Computed values

formula  case  functional  remark  E$_{seg}$ relative to a substitutional site in bulk MoSi$_2$ (negative if bound) [eV]
C11b MoSi$_2$ with As substituted on Si sites at the (114)[1-10] symmetric tilt grain boundary  X_Si substitutional at the GB, distance to GB plane 3.0 Å, one X atom per 0.81 nm²  r²SCAN  not checked against measurements  -0.10